Calculated properties

When the reaction of HBr with MoO<sub>2</sub>(OH)–OMoO<sub>2</sub>OH (model compound for MoO<sub>3</sub>) that cleaves the Mo–O linkage in aqueous solution (extra explicit H2O: 3, etchant: 1 mol/L, preassociated, pathway: metal binds incoming ligand first) is calculated with r2SCAN-D4/SMD//B3LYP-D4 (remark: this method missed its lab check; the change with temperature is unreliable; the vibrations don't confirm a saddle; the metal has fewer neighbors than in many solids, so may react far more easily than its film; the metal may hold too few waters; ωB97M-V's barriers on metals are below measured ones; forms with a further bridge, which can be much lower, were left out), the log10 of the Eyring rate constant per bond (s⁻¹) at 80 °C and 1 M preassociated etchant is 6.3.